Calculated properties

Compound & Symmetry & Case & Theory & Remark & Result \\
\hline
orthorhombic NiSi & Pnma & C-H complex (off-center substitutional C at the Ni site, interstitial H), MnP-type structure, 96-site supercell & RPBE on rescaled r2SCAN geometries & not checked against measurements; may include binding to the vacancy beside C; the interaction reaches far, so further shells and periodic images may matter; only an order of magnitude, with no vibrational entropy & log10 of the equilibrium pairing constant (the pairs' concentration over the product of the lone atoms', all per host atom, in dilute solution at 100 °C) 13.6; log10 of the equilibrium pairing constant (the pairs' concentration over the product of the lone atoms', all per host atom, in dilute solution at 400 °C) 7.7 \\
zinc-blende GaP & F-43m & Mg on Ga's site next to interstitial H, charge 0, Cs symmetry, local vibrational mode: the 2nd highest of 6, a bend or wag of H across its bond to P & r2SCAN & the cell may be too small; less sure, as it changed much with one k-point & share of the mode's kinetic energy (on the defect's H) 0.81; share of the mode's kinetic energy (on a P 1.41 Å from the defect's H) 0.12; share of the mode's kinetic energy (on the defect's Mg) 0.05; angle of the motion from a ⟨100⟩ direction (for the defect's H) 23 degrees \\
interstitial hydrogen in amorphous indium tungsten oxide (In:W = 14:1) & - & number of atoms: 156, sample index: 2 & DD-PBE0 & a learned potential made the glass; not checked against measurements & transition level below conduction band (+1/-1, between each charge's most stable site, counting only the hydride at -1) -0.60 eV; transition level below conduction band (+1/-1, between each charge's most stable site) -0.36 eV \\
vacancy-compensated Li-doped Pca2₁ HfO$_2$, Li on 6.25% of cation sites and vacancies on 4.69% of O sites & - & cell and ions relaxed to zero stress, single Hf$_{30}$Li$_2$O$_{61}$ SQS cell, single-domain state, 1 along the long axis, 3 along P measured from the fluorite phase & r2SCAN+rVV10 & - & clamped-ion piezoelectric constant e33 0.47 C/m²; internal-strain part of the piezoelectric constant e33 -0.92 C/m²; clamped-ion elastic constant C33 449 GPa \\
tetragonal GeO$_2$ & - & Mn at the Ge position (MnGe), charge -1, spin 2, about D2h symmetry, nucleus: Ge with 6 O at 1.81 to 1.92 Å, 3.45 Å from the atom with the most spin, mean of 4 alike & DD-PBE0 on HSE06 geometries & - & quadrupole coupling eQVzz/h of ⁷³Ge 34.4 MHz; net spin on the atom (in its Voronoi cell) 0.004 electrons \\
single Os adatom on the Au(100) surface & - & - & transition-state theory on RPBE with r2SCAN+rVV10's prefactor & the same calculation in r2SCAN+rVV10 missed its lab check on barriers; the adatom is metastable, as it's lower once it enters or rearranges the surface & rate per path of hopping in the easiest direction (25 °C) 1.3e-12 s⁻¹; rate per path of hopping in the easiest direction (100 °C) 1.1e-07 s⁻¹; rate per path of hopping in the easiest direction (250 °C) 0.044 s⁻¹; rate per path of hopping in the easiest direction (400 °C) 56 s⁻¹ \\
gaseous MoCl5(thf) & - & name: pentachloro(tetrahydrofuran)molybdenum & ωB97X-D3(BJ) & - & zero-point energy 3.468 eV \\
amorphous-phase HfAl$_2$O$_5$ & - & reaction Al-O + H2 → Al-H + H-O of one molecule with one Al-O bond, attack on the Al of an AlO4 unit at one 1.8 Å bond chosen for a low saddle point, leaving O shared by 3 Al at 120° and 131° to that bond & r2SCAN+rVV10 & a learned potential made the glass; other bonds change too; rough, as the saddle's unstable mode wasn't resolved; includes a lasting rearrangement of the glass & zero-point correction to the transition-state energy (relative to the free gas and the empty glass) 0.15 eV \\
gaseous InCl(PH3) & - & name: chloro(phosphine)indium & G0W0@ωB97X-D3(BJ)//ωB97X-D3(BJ) & not checked against measurements & binding energy of occupied level 8 (counted from the highest, with levels of like energy grouped) 23.1 eV; binding energy of occupied level 9 (counted from the highest, with levels of like energy grouped) 24.2 eV; binding energy of occupied level 10 (counted from the highest, with levels of like energy grouped) 24.5 eV \\
fluorinated ZnO(10$\bar{1}$0) (wurtzite) with F at 11.9 per nm² & - & S atom (bonded to H and C, and to Zn of the surface) of intact adsorbed EtSH, adsorbate coverage of 0.75 per nm² & r2SCAN ΔSCF on r2SCAN+rVV10 geometries & its lab check passed, but had no case like this; the surface is metastable, as it has a lower form; a bond of the surface opens & core-level S 2p3/2 binding energy (from the vacuum level of the adsorbate-free surface, calibrated to one measured line) 170.85 eV \\
the gas-phase oxygen transfer NiCl2 + N2O → NiOCl2 + N2 & - & - & r2SCAN-D4 on a saddle from the learned potential OrbMol-v2 & not checked against measurements; DFT didn't confirm this saddle; a far lower saddle may exist & transition-state electronic energy relative to the separated reactants (triplet path) 142.2 kJ/mol \\
Mo(110) (clean surface) & - & O atom (bonded to S, and to 2 Mo of the surface; one of 2 alike) of intact adsorbed SO2, adsorbate coverage of 0.89 per nm² & RPBE ΔSCF on r2SCAN+rVV10 geometries & not checked against measurements; at best metastable, as a reacted form is lower & core-level O 1s binding-energy shift (relative to O bonded to S in gaseous SO2, after adding the adsorbate-free surface's work function) -4.30 eV \\
H-terminated Ge(111) (one H per surface Ge atom) & - & etch step (*Ge)GeH3 + H2O(g) → *GeH + GeH3(OH)(g) (H2O breaking the last Ge-Ge back bond), simulation cell of 1.25 nm² & transition-state theory on r2SCAN+rVV10 & this method missed its lab check on barriers & log10 of the rate of crossing the barrier in s⁻¹ (from the gas at 1 Torr, per free site, 25 °C) -23.5; log10 of the rate of crossing the barrier in s⁻¹ (from the gas at 1 Torr, per free site, 250 °C) -12.7; log10 of the rate of crossing the barrier in s⁻¹ (from the gas at 1 Torr, per free site, 600 °C) -6.9; log10 of the rate constant of crossing the barrier in s⁻¹ (from the adsorbed state, 25 °C) -15.6 \\
AlN(10-10), with one F on each top Al and one H on each top N & - & Hf atom (bonded to 4 N, and to 2 F of the surface) of intact adsorbed Hf(NMe2)4, adsorbate coverage of 1.08 per nm² & HSE06 ΔSCF on r2SCAN+rVV10 geometries & not checked against measurements; less sure for a transition metal in a compound & core-level Hf 4f7/2 binding-energy shift (relative to Hf bonded to 4 N in gaseous Hf(NMe2)4) 1.42 eV \\
carbon substituting for oxygen together with added hydrogen near the amorphous HfO$_2$/amorphous InGaZn$_4$O$_7$ interface & - & distance from interface 1 into the amorphous InGaZn$_4$O$_7$: 3.7 Å & TASK & one site in one model; one charge is only metastable; the passivant doesn't stay bonded at the defect; includes a wider rearrangement of the stack; an unsure charge correction; the same calculation in HSE06 missed its lab check & transition level above valence band of amorphous InGaZn4O7 (+7/+5) -1.11 eV; transition level above valence band of amorphous InGaZn4O7 (+5/+4) 4.32 eV \\
amorphous 10:1:1 indium-gallium-zinc oxide & - & O atom (bonded to 4 In; 2.92 Å from the defect) at an O vacancy (charge +2; the missing O was bonded to 4 In; nearest metals In at 2.2 Å, In at 2.4 Å, In at 2.7 Å, In at 2.8 Å and In at 3.5 Å) & r2SCAN & not checked against measurements; a learned potential made the glass; without the cell's charged background, about 0.2 eV higher per unit of positive charge; with the core hole its sign may differ & initial-state O 1s binding-energy shift (relative to its element's mean in the defect-free film) 0.39 eV; initial-state O 1s binding-energy shift (relative to the same atom without the defect) 0.38 eV \\
ZrO$_2$ (polar orthorhombic, No. 29) doped with Zn and W on 6.25% and 6.25% of the cation sites respectively & - & zero pressure, single Zr$_{28}$Zn$_2$W$_2$O$_{64}$ SQS realization, uniform (no nucleation or domain walls) switching through the tetragonal phase & HSE06 on r2SCAN+rVV10 geometries & not checked against measurements & switching barrier 22.2 meV per formula unit \\
rutile SnO$_2$ & - & Ga at the Sn position (GaSn), total spin moment of 1 μB in the 0 charge state and 0 μB in the -1 charge state & r2SCAN & from an extrapolated curve; such barriers missed their lab check, and real ones can be far lower & classical capture barrier from the configuration-coordinate curves (electron capture at charge 0) 0.88 eV; Marcus capture barrier (electron capture at charge 0) 1.35 eV; classical capture barrier from the configuration-coordinate curves (hole capture at charge -1) 0.02 eV; Marcus capture barrier (hole capture at charge -1) 0.02 eV \\
reaction Ir(C2H4)2(Cp)* → Ir(C2H4)(Cp)* + C2H4* on Ir(211) precovered with 4.4 CO per nm² & - & in-plane cell area 1.82 nm² & r2SCAN+rVV10//rev-vdW-DF2 & this method puts whole depositions too far uphill; an adsorbate's ring lies on the surface, and has nearly left its metal & reaction energy (each species adsorbed separately) -1.21 eV \\
near-interfacial O_i defect in an a-HfO$_2$/a-In$_3$GaZn$_2$O$_8$ stack & - & z = 5.4 Å into a-In$_3$GaZn$_2$O$_8$ (z = 0 at interface 2), nearest bonded atoms 2 O at q = +2, 2 In and 1 Zn at q = -2, ε$_F$ = ε$_{VBM}$ of a-In$_3$GaZn$_2$O$_8$, μ set by molecular O$_2$ & HSE06 & one site in one model; not checked against measurements & formation energy (charge 0) 1.16 eV \\
amorphous 4:1:1 indium-gallium-zinc oxide & - & In atom (bonded to 5 O; 2.96 Å from the defect) at interstitial H (charge -1; as H on metal; nearest metals Zn at 1.6 Å, In at 2.4 Å, Ga at 2.9 Å, In at 3.0 Å and In at 3.0 Å) & LAK on r2SCAN geometries & such values missed their lab check, which had only other elements; a learned potential made the glass; usually not the lowest form at this charge & quadrupole coupling C_Q of ¹¹⁵In 176 MHz \\
amorphous 1:4:1 indium-gallium-zinc oxide & - & Ga atom (neighbours O at 1.83, 1.85, 1.85, 2.01 and 2.17 Å; nearest metal Ga at 2.93 Å), quenched, defect-free, sample ID 7 & LAK ΔSCF on r2SCAN geometries & not checked against measurements; a learned potential made the glass & core-level Ga 2p binding-energy shift (relative to its element's mean in the defect-free film) -0.15 eV \\
HfS$_2$, P-3m1 phase, with 5.56% of S replaced by N (1.7 × 10^21 cm^-3) & - & bulk layered material, ordered neutral dopants, lattice constants fixed at pristine r2SCAN+rVV10 values, SOC neglected & TASK on r2SCAN+rVV10 geometries & not checked against measurements & number of free holes per dopant 1 \\
OH-terminated α-cristobalite SiO$_2$(101) bearing 4.9 single Si–OH groups per square nanometer & - & Cl atom (in Cl3HTa; bonded to Ta; Cl-Ta 2.25 Å) of the adsorbed product of the step O-TaCl4* + SiH4 → O-TaHCl3* + SiH3Cl (earlier: TaCl5 binds at O-H and loses Cl as HCl), adsorbate coverage of 0.61 per nm² & PBEsol ΔSCF on r2SCAN+rVV10 geometries & not checked against measurements; the product may have lower forms & core-level Cl 2p3/2 binding-energy shift (relative to Cl bonded to Ta in gaseous TaCl5, a mean over 5 such atoms) -0.31 eV \\
HfZrO4 & P-1 & Mn on Zr's site, an ordered alloy & r2SCAN & - & Bader charge of the Mn atom (defect charge +1) 2.02 e; Bader charge of the Mn atom (defect charge 0) 2.00 e; Bader charge of the Mn atom (defect charge -1) 1.84 e; Bader charge of the Mn atom (defect charge -2) 1.54 e \\
cristobalite-like GeSe2 & I-42d & interstitial P & r2SCAN+rVV10 with HSE06 band edges & a lower state may be missing; a charge may not be stable; a further charge may be stable & highest stable charge 3 e \\
the aqueous cleavage of the Si-N bond of SiF3-N(SiH3)2 (a cluster model of silicon nitride) by water & - & 2 further explicit waters, in pure water, associative path & ωB97M-V/SMD//B3LYP-D4 & this method missed its lab check; ωB97M-V's Si-N barriers are far below those from measured etch rates & gas-phase electronic part of the Gibbs energy barrier at 25 °C -8.7 kJ/mol; continuum solvation part of the Gibbs energy barrier at 25 °C -13.0 kJ/mol; zero-point part of the Gibbs energy barrier at 25 °C 11.4 kJ/mol; thermal enthalpy part of the Gibbs energy barrier at 25 °C -5.0 kJ/mol; entropic (-TΔS) part of the Gibbs energy barrier at 25 °C 56.2 kJ/mol \\
the reaction Zr(N(CH3)2)3(Cp)* → Zr(CH3NCH2)(N(CH3)2)2(Cp)* + H* on Si-terminated ZrSi2(021) (axes c < a < b) & - & - & RPBE//rev-vdW-DF2 & this method puts whole depositions too far uphill & reaction energy (each species adsorbed separately) -0.14 eV \\
gas-phase protolysis MgCp2 + CH3OH → Mg(CH3O)Cp + CpH & - & - & PW6B95-D3(BJ)//ωB97X-D3(BJ) & - & reaction enthalpy at 298 K 43.3 kJ/mol \\
near-interfacial O_i defect in an a-Al$_2$O$_3$/a-InGaZnO$_4$ stack & - & depth of 4.4 Å in amorphous InGaZnO$_4$ from interface 1, 2 O neighbor(s) in charge state +2, 2 Ga and 1 Zn neighbor(s) in charge state -2 & HSE06 & one site in one model; includes a wider rearrangement of the stack; the defect moves or rebonds away from this site; its depth differs with its charge; this method missed its lab check & effective correlation energy U (charge +1) -0.28 eV \\
amorphous In-Zn oxide (In:Zn = 1:3) & - & Zn atom (bonded to 4 O at 1.94 to 2.15 Å), defect-free, quenched sample 7 & LAK on r2SCAN geometries & such values missed their lab check; a learned potential made the glass; the sign means little, as η is near 1 & quadrupole coupling C_Q of ⁶⁷Zn -13.7 MHz \\
tetragonal Hf$_2$Si & I4/mcm & randomly located hafnium vacancy defects (V_Hf), 9% of Hf sites, equivalent to 6.2 per 100 total lattice sites & PBEsol & not fully relaxed & density of states at the Fermi level 0.67 states/(eV atom) \\